We ran B3LYP-D4/C-PCM with no outer waters on aqueous [CoF3(OH)(H2O)2]⁻ (octahedral, singlet) (remark: a species may have a lower form) and found that its shortest bond length from Co to F is 1.848 Å, its longest bond length from Co to F is 1.865 Å, its bond length from Co to hydroxide is 1.855 Å, its shortest bond length from Co to water is 1.975 Å and its longest bond length from Co to water is 2.015 Å.